WReC₂ (P6₃/mmc), (11-20) facet by r2SCAN meta-GGA => surface energy γ 3.51 J m⁻²